According to r2SCAN+rVV10, CaPb4Se5 (I4/mmm) has a me* (DOS) of 0.57 m₀, an effective density of states in the conduction band at 300 K of 1.1e+19 cm⁻³, an energy offset of the second conduction band from the first of 0.01 eV, a valence-band hole effective mass of 0.23 m₀, a hole DOS mass mdh of 0.64 m₀ and an effective density of states in the valence band at 300 K of 1.3e+19 cm⁻³.
At the r2SCAN meta-GGA level, Y2ZnSi2 (P4/mbm) shows an Y 4d partial density of states at the Fermi level per eV per Y atom of 0.43, a Zn 3d partial density of states at the Fermi level per eV per Zn atom of 0.012 and a Si 3p partial density of states at the Fermi level per eV per Si atom of 0.16.
According to r2SCAN+rVV10, Pt3GeBi5 (P31m) has an atomic volume of 24.7 A^3/atom.
At the r2SCAN meta-GGA level, BaMg3In3 (Pmmn) shows an elastic tensor component C44 of 20.2 GPa, an elastic tensor component C55 of 21.9 GPa and an elastic tensor component C66 of 38.7 GPa.